According to SevenNet-0 (machine-learned potential), tetragonal PtGeSi [P4/nmm, #129] (remark: without LO-TO splitting) has a highest optical phonon frequency at Γ of 312 cm^-1.